DFT results

Formula; Space group; Case; Functional; Work function [eV]
Heusler Au2ZrIn; Fm-3m; (111) surface, ending in half a plane of In over Au; r2SCAN meta-GGA; 4.7
(100)-oriented Ni2CuAl3 surface; P4/mmm, No. 123; terminated by Ni2Cu over 3 Al; r2SCAN meta-GGA; 4.6
(112)-oriented ordered BaIn0.5Ga1.5Al2 surface; P-4m2, No. 115; terminated by GaAl over Ba2InGaAl2; r2SCAN meta-GGA; 3.6
(100)-oriented Ca3YTi4O12 surface; Pm, No. 6; terminated by 2 O over O; r2SCAN meta-GGA; 2.9
Sr3Fe2RuO9; P-3m1; (0001) surface, ending in Fe over SrO3; r2SCAN meta-GGA; 2.6
(310)-oriented Ti4P3 surface; I-43d, No. 220; terminated by P over Ti; r2SCAN meta-GGA; 4.2
(001)-oriented BiInSe2 surface; C2/m, No. 12; terminated by half a plane of Se over In; r²SCAN+rVV10; 4.3
(11-21)-oriented MnRuAs surface; P-62m, No. 189; terminated by 2 As over 2 Mn; r2SCAN meta-GGA; 4.4
(001)-oriented SrPtIn6 surface; P4/mmm, No. 123; terminated by In over 2 In; r2SCAN meta-GGA; 4.4
La2In; P-6m2; (0001) surface, ending in La over LaIn; r2SCAN meta-GGA; 2.2
(101)-oriented Ba2SrAs4 surface; Fdd2, No. 43; terminated by As over As and 2 Ba; r²SCAN+rVV10; 3.2
(001)-oriented SrCa2Zn4 surface; Immm, No. 71; terminated by Ca over Zn; r2SCAN meta-GGA; 2.7
(0001)-oriented SrNi3Ge2 surface; P6_3/mmc, No. 194; terminated by Ge over Ni; r2SCAN meta-GGA; 4.9
(10-11)-oriented HoCo3Cu2 surface; P6/mmm, No. 191; terminated by half a plane of Co over half a plane of Cu and HoCo2; r2SCAN meta-GGA; 4.1
(021)-oriented Ti3SnC surface; Cmcm, No. 63; terminated by Ti over C and Ti; r2SCAN meta-GGA; 3.2
SrRhTeO6; P-31c; (10-10) surface, ending in Te (out of RhTe) over half a plane of O, half a plane of O, Rh (out of RhTe) and Sr2O4; r2SCAN meta-GGA; 5.3